Simulation summary

At the DFT (LDA) level, ZnSc2GeN4 in I-4, tetragonal (cell parameters taken from ZnSc2SnN4) shows a theoretical E_gap of 2.53 eV.